First-principles data

| compound | symmetry | system | experimental value | theory | remark | result |
|---|---|---|---|---|---|---|
| SbAs | Pmma | Pmma order with 33% unlike pairs | - | HSE12s | doubtful: it includes the strain energy of another functional's geometry | E − E(Imm2 ordering) 76.51 meV atom⁻¹ |
| CoNi₃Si₄ | Pmc2₁ | (001) in-plane biaxial strain of -1.5% | - | rSCAN | - | density of states within about 0.4 eV of the Fermi energy 0.264 states/eV per atom |
| C₂N₂Se | Pbca | - | - | r²SCAN | doubtful: the result may have an error that comes from the set-up or the analysis | electron effective mass m* 1.40 m0 |
| Ag₂GeSSe₂ | Cmc2₁ | under biaxial strain of +2.4% in the (001) plane, other dimensions fixed | - | GGA-PBEsol | - | density of states within about 0.4 eV of the Fermi energy 0.161 states/eV per atom; E_strain 9.610 meV atom⁻¹; mean in-plane stress (negative in compression) 2.671 GPa |
| PdSiS₄ | P2/m | - | - | rev-vdW-DF2 | - | mass density 3.953 g/cc; average nearest-neighbor distance 2.319 Å; a 5.527 Å; b 3.385 Å; c-axis lattice parameter 5.902 Å; lattice parameter β (conventional cell) 91.68 ° |
| MgMn₂Pt₉ | P4/mmm | - | - | HSE | - | calculated band-gap energy 0.00 eV |
| Mo₃Au | Pm3̄n | - | - | LDA | - | density of states within about 0.2 eV of the Fermi energy 0.719 states/eV per atom |
| Ag₂CeN₂ | P3̄m1 | (0001) in-plane biaxial strain of +1.2% | - | GGA-PBEsol | - | calculated band-gap energy 0.00 eV |
| TiMn₂Cd | P4/mmm | - | - | MACE-MPA-0 (machine-learned potential) | - | bulk modulus K 100 GPa |
| Mg2Y3 | P4/mmm | at 6 GPa | - | MEAM (force field) | - | volume 25.0 Å³ per atom |
| Re3S2Se2Te2 | P3m1 | - | - | r²SCAN+rVV10 | - | density of states within about 0.2 eV of the Fermi energy 0.809 states/eV per atom |
| CBrN | R3m | - | CBrN (Pmmn): formation enthalpy = 32.5 kcal/mol (298 K, alkaline hydrolysis calorimetry) | LDA | doubtful: it includes the strain energy of another functional's geometry | formation energy per atom 0.41 eV atom⁻¹ |
| Pb₄Ge₇C₅ | Pm | - | - | GGA-PBEsol | - | density of states within about 0.4 eV of the Fermi energy 0.283 states/eV per atom |
| C₂CuN₂Se₂ | C2/m | at 0.5 gigapascals | - | HSE06+D3(BJ) | - | volume 17.2 Å³ per atom |
| Pd₃Se₂ | R32 | - | - | GGA-PBEsol | - | density of states within about 0.2 eV of the Fermi energy 0.358 states/eV per atom; Hill-averaged shear modulus G_H 34.72 GPa; Hill-averaged Young's modulus 94.11 GPa; stiffness matrix element C11 166.2 GPa; stiffness matrix element C12 109.1 GPa; stiffness matrix element C13 66.92 GPa |
| PtZr₂Se₃Te₂S | Cm | - | - | r²SCAN+D3(BJ) | - | volume 26.7 Å³ per atom |
| PtCuGaZn | F-43m | - | - | HSE | - | volume 14.0 Å³ per atom |
| CI₂OS | P2₁/c | - | - | r²SCAN+D3(BJ) | - | directionally averaged hole effective mass (harmonic mean) 1.795 m0; Hill-averaged shear modulus G_H 3.75 GPa; Hill-averaged Young's modulus 9.47 GPa; ν (Hill average) 0.262 |
| TiNi₄S₄ | I4̄2m | - | - | HSE | - | calculated band-gap energy 0.00 eV |
| In3B2SbAs4 | Imm2 | -3.6% uniaxial strain along [100] | - | GGA-PBEsol | - | volume 22.3 Å³ per atom |
| Sr2IrH5 | I4mm | - | - | MACE-MPA-0 (machine-learned potential) | without LO-TO splitting | highest optical phonon frequency at Γ 1845 cm-1 |
| NiGeO₃ | R32 | ordered R32 structure with 88% unlike-atom pairs | - | rigid-ion Morse (force field) | not the ground state | v_t (polycrystal) 4.237 km s⁻¹; Θ_D (elastic) 663.2 K |
| IrRhNi2Al4 | R-3m | - | - | rSCAN | - | density of states within about 0.2 eV of the Fermi energy 0.545 states/eV per atom |
| Sc₂AsSbO₈ | Cmmm | - | - | SevenNet-0 (machine-learned potential) | - | Hill-averaged shear modulus G_H 91.42 GPa; Hill-averaged Young's modulus 233.3 GPa; ν (Hill average) 0.276; polycrystalline P-wave velocity 7.718 km s⁻¹; v_t (polycrystal) 4.293 km s⁻¹; Θ_D (elastic) 629.4 K |